TPSS gives CoRuCu2Al8 (space group I4/mmm, no. 139) (remark: doubtful: it includes the strain energy of another functional's geometry) an enthalpy of mixing ΔH_mix from the P4/mmm end members RuCuAl4 and CoCuAl4 of 7.754 meV atom⁻¹.